{"formula": "5-coordinated surface site of ScF3 (100)", "case": "reaction Sc* + F* + Htfac(g) → Sc(tfac)* + HF(g) (tfac = trifluoroacetylacetonate) at a top Sc atom (originally bonded to 5 F), 1.62 nm^2 surface supercell", "xc": "rev-vdW-DF2//r2SCAN+rVV10", "remark": "not checked against measurements; includes a rearrangement of the surface", "reaction energy of the ligand's uptake [eV]": -0.81}
{"formula": "monoclinic HfO2", "sg": "P21/c", "case": "Si on Hf's site next to W on Hf's site, net spin 1 μB at charge +1 and 2 μB at charge 0, in a metastable form at charge 0", "xc": "HISS", "remark": "such values missed their lab check", "relaxation energy (charge +1, from the geometry of charge 0) [eV]": 1.05, "Huang Rhys factor (charge +1, from the geometry of charge 0)": 19, "effective phonon energy (charge +1, along the +1/0 configuration coordinate) [meV]": 48, "relaxation energy (charge 0, from the geometry of charge +1) [eV]": 1.09, "Huang Rhys factor (charge 0, from the geometry of charge +1)": 21, "effective phonon energy (charge 0, along the +1/0 configuration coordinate) [meV]": 46}
{"formula": "In-Ga-Zn oxide (amorphous, 3:1:1 metal atomic ratio)", "case": "O atom (bonded to 3 In; 2.93 Å from the defect) at an O vacancy with one H 3.9 Å away (charge +1; as H on metal; the missing O was bonded to 1 In and 3 Zn; the metals nearest to the vacant site are Zn at 2.0 Å, Zn at 2.1 Å, Zn at 2.4 Å, In at 2.5 Å and In at 3.0 Å)", "xc": "DFT-r2SCAN", "remark": "not checked against measurements; a learned potential made the glass; without the cell's charged background, about 0.2 eV higher per unit of positive charge; with the core hole its sign may differ", "initial-state O 1s binding-energy shift (relative to its element's mean in the defect-free film) [eV]": -0.18, "initial-state O 1s binding-energy shift (relative to the same atom without the defect) [eV]": -0.06}
{"formula": "adsorbate-free amorphous InGaZnO4", "case": "one impact of a neutral 25 eV Ar atom, impact along the surface normal, aimed at 0.1 Å from the centre of the broadest gap between the top-lying atoms, b = 1.13 Å relative to O 1.8 Å below the top and b = 1.83 Å relative to Zn 2.4 Å below the top, slab at 0 K, depths from the host's highest atom, sign negative above it", "xc": "r2SCAN molecular dynamics", "remark": "one trajectory, not a mean; a learned potential made the glass", "depth of the projectile (at 43.9 fs) [Å]": 2.28, "depth of the projectile (at 53 fs) [Å]": 2.63, "depth of the projectile (at 74.9 fs) [Å]": 3.08, "depth of the projectile (at 110.2 fs) [Å]": 2.72, "depth of the projectile (at 193.8 fs) [Å]": 1.19, "depth of the projectile (at 298 fs) [Å]": -0.88}
{"formula": "In-Ga-Zn oxide (amorphous, 3:2:1 metal atomic ratio)", "case": "O atom (bonded to 2 In and 2 Ga at 1.87 to 2.43 Å), defect-free quenched configuration #3", "xc": "HSE06 on r2SCAN geometries", "remark": "such values missed their lab check; a learned potential made the glass", "quadrupole coupling C_Q of ¹⁷O [MHz]": 2.71}
{"formula": "reaction TiCpCl3* → TiCl3* + (Cp)* on Al-terminated Al3Ti(110) precovered with 17.1 H per nm²", "case": "cell cross-section 1.4 nm^2", "xc": "harmonic transition-state theory on rev-vdW-DF2", "remark": "this method missed its lab check on clean surfaces' barriers; the layer rearranges into a higher form than its reference, and a lower one may exist; the search may have missed a lower arrangement of the layer; the path may rise further; any barrier to entering the layer is left out; only an estimate, as no saddle converged; may be too fast, as any rise to the separated fragments isn't counted", "log10 of the reaction probability per collision from the gas (300 °C, if the layer doesn't block it)": -7.5}
{"formula": "pre-reaction complex of the gas-phase insertion BBr3 + SiHCl → BBr2SiHBrCl", "case": "spin-zero state", "xc": "PBE0-D3(BJ)//ωB97X-D3(BJ)", "remark": "not checked against measurements", "enthalpy at 298 K relative to the separated reactants [kJ/mol]": -99.8}
{"formula": "O interstitial near the amorphous HfO2/amorphous InGaZnO4 interface", "case": "in a-InGaZnO4 1.1 Å from interface 1, nearest neighbours 1 Hf + 1 O + 1 Zn when q = +2, 2 In + 1 Zn when q = -2", "xc": "TASK", "remark": "one site in one model; includes a wider rearrangement of the stack; the defect moves or rebonds away from this site; not converged with the cell's size; the same calculation in HSE06 missed its lab check", "effective correlation energy U (charge +1) [eV]": -0.17, "effective correlation energy U (charge 0) [eV]": 0.53, "effective correlation energy U (charge -1) [eV]": 0.15}
{"formula": "anatase TiO2 (I41/amd) with Ta at 3.12% of the Ti positions and a dopant density of 9.1 × 10²⁰ /cm³", "case": "periodic dopants in charge state q = 0, undoped lattice parameters from r2SCAN, w/o SOC", "xc": "LAK on r2SCAN geometries", "remark": "not checked against measurements", "Fermi level above the conduction band edge (undoped host with as many electrons in rigid bands) [eV]": 0.308, "density of states at the Fermi level (undoped host with as many electrons in rigid bands) [per eV per cm³]": 5.4e+21}
{"formula": "AlN(0001):F (3 F per 4 top Al)", "case": "reaction Al* + F* + HCOOH(g) → Al(HCOO)* + HF(g) at a top Al atom (originally bonded to 3 N and 3 F), 1.33 nm^2 surface supercell", "xc": "r2SCAN+rVV10", "remark": "not checked against measurements; the polar slab has an unscreened field", "reaction energy of the ligand's uptake [eV]": -1.58}
{"formula": "Pt segregant at the Ti-terminated Ru(0001)/TiN(111) coincidence interface", "case": "1.01 nm² of interface per solute atom, surface cell ratio 16:13, relative rotation 13.9°, residual TiN strain 0.3% / 0.3%", "xc": "DFT-r2SCAN", "remark": "this method missed its lab check; an idealized interface, with no sites tried inside the TiN; the conductor would break within itself first", "Rice-Wang change in the work of separation per solute atom (negative if embrittling) (solute on the TiN fracture surface) [eV]": -0.45, "change in the work of separation per area (solute on the TiN fracture surface) [J/m²]": -0.07}
{"formula": "bixbyite Y2O3", "case": "Ge incorporated on the Y sublattice (Ge_Y), on Y bonded to 6 O at 2.28 Å on average, magnetization 0 μB per cell at charge -1 and 1 μB per cell at charge -2, not the lowest-energy form at charge -1", "xc": "HSE06 + one-dimensional multiphonon theory", "remark": "one vibration describes it poorly; such values missed their lab check badly, and real capture can be far faster", "direct multiphonon capture cross-section at 300 K (electron capture at charge -1) [cm²]": 1.2e-19, "direct multiphonon capture cross-section at 150 K (electron capture at charge -1) [cm²]": 9.1e-22, "direct multiphonon capture cross-section at 450 K (electron capture at charge -1) [cm²]": 9.6e-19, "direct multiphonon capture coefficient at 300 K (electron capture at charge -1) [cm³/s]": 2e-12, "activation energy of the capture cross-section near 300 K (electron capture at charge -1) [eV]": 0.15}
{"formula": "transition state of the gas-phase oxygen transfer Ir(EtCp)(CO) + N2O → IrO(EtCp)(CO) + N2", "case": "step 1 of the 2-step singlet mechanism", "xc": "ωB97X-D3(BJ)", "N-O distance (bond that the reaction breaks) [Å]": 1.25, "N-O Mayer bond order (bond that the reaction breaks)": 1.18, "Ir-O distance (bond that the reaction forms) [Å]": 2.17, "Ir-O Mayer bond order (bond that the reaction forms)": 0.33}
{"formula": "Ge-Si bond breaking by F⁻(aq) in SiGe modeled as a GeH2(SiH3)-SiH3 cluster", "case": "2 extra explicit H2O, [etchant] = 1 M, direct, adduct-free alternative to the lowest pathway found", "xc": "r2SCAN-D4/SMD//B3LYP-D4", "remark": "this method missed its lab check; ωB97M-V's barriers for Ge and SiGe are far above those from measured etch rates", "Gibbs energy barrier at 25 °C (largest rise from the reactants or any minimum reached first) [kJ/mol]": 154.8}
{"formula": "Ge", "case": "H interstitial (H_i), net charge -1 e", "xc": "HSE06 (partly with r2SCAN force constants) + T-matrix", "remark": "not checked against measurements; from a small supercell, whose images affect the defect strongly", "lowest resonant phonon-scattering frequency (sharp or broad, from the scattering phase shifts) [THz]": 1.9}
{"formula": "gaseous Mo(tBu)Cl5", "case": "name: (tert-butyl)pentachloromolybdenum", "xc": "binary-encounter-Bethe (BEB) theory on G0W0 levels//ωB97X-D3(BJ)", "remark": "not checked against measurements", "peak total electron-impact ionization cross section [Å²]": 34.9, "electron energy at the peak of the ionization cross section [eV]": 69}